formula & symmetry & case & theory & remark & result \\
\hline
Sc$_{4}$Ir$_{3}$Ag & R$\bar{3}$m, rhombohedral & neutral vacant Sc site (next to 3 Ag, 5 Ir and 6 Sc), 32-site supercell, all Δμ = 0 relative to the elemental phases & DFT-PBEsol & - & defect formation energy 3.25 eV \\
MgZn$_{2}$S$_{2}$Se & Cm, monoclinic & neutral vacant Zn site (next to 2 S and 2 Se), 36 atoms/cell & r2SCAN+rVV10 & - & net spin moment of the cell 1.955 μB; largest spin moment on one atom 0.341 μB \\
AgIn$_{4}$ & I4/m, tetragonal & - & hybrid DFT (HSE06) & - & density of states within about 0.2 eV of the Fermi level 0.394 states/eV per atom \\
CdZn$_{3}$S$_{2}$Te$_{2}$ & Cm, monoclinic & substitutional Ag impurity at the Zn site (site 6 of 6), substitution level 1/12 & hybrid DFT (HSE06) & doubtful: it includes the strain energy of another functional's geometry & substitution energy 1.33 eV \\
CoWP$_{2}$(11$\bar{2}$0) slab & P6$_{3}$/mmc, hexagonal & 8.2 Å thin film & optB86b-vdW & - & density of states within about 0.2 eV of the Fermi level 0.679 states/eV per atom \\
Sr$_{4}$PSbI$_{2}$ & P2/m, monoclinic & - & hybrid DFT (HSE06) & - & energy of formation -1.55 eV per atom \\
ScHfNi & - & (001) thin film, ~8 Å thick, indexed on the ordered crystal's axes, outermost Sc replaced by Lu & hybrid DFT (HSE06) & - & calculated band gap 0.00 eV \\
BaPbSr2Hf2S8 & Amm2 & - & HISS & doubtful: the cell and its end members may not have kept one structure & energy of mixing from BaSrHfS4 and PbSrHfS4 in the Cmmm structure -3.352 meV/atom \\
GaAl$_{2}$N$_{2}$P & P1, triclinic & neutral vacant Al site (site 2 of 4), 24 atoms/cell & DFT (r2SCAN) & - & largest shift of a host atom 0.608 Å \\
In3GaAl4As8 & Pm & B substituting for Al (site 2 of 4), 6.25% B & hybrid DFT (HSE06) & - & lattice constant a 8.212 Å; lattice constant b 4.104 Å; lattice constant c 12.32 Å; mean distance from the doped site to its 4 nearest neighbours 2.175 Å; change in volume per atom -1.518 % \\
GaAl$_{3}$P$_{2}$Sb$_{2}$ & Cm, monoclinic & - & SevenNet-l3i5+D3(BJ) (machine-learned potential) & - & bulk modulus 66 GPa \\
γ-TeO2 & P212121 & (100) surface, 6.4 Å film & HISS & - & ionization potential 7.70 eV \\